Calculated properties

Q: What does DFT-r2SCAN give for Sn3PdSr(101) [I4mm, #107]?
A: The surface energy σ is 0.7 J/m^2.

Q: What does DFT-r2SCAN give for the (100) surface of V20Si4C7P [Cmm2]?
A: The surface energy σ is 3.0 J/m^2.

Task: estimate the DFT-r2SCAN result for GaInHgS4(101) [I-4, #82].
Answer: surface energy σ 0.5 J/m^2

Q: What does DFT-r2SCAN give for V4Cu3CaO12(110) [Im-3, #204]?
A: The surface energy σ is 1.1 J/m^2.